Computed values

formula, space group, system, theory, result
Ga3P2As (11-20), #156, 7.8 Å film, HSE06@PBE, ionization potential 5.6 eV
GaAl5As6, #25, -, PBE0, theoretical band gap 2.8 eV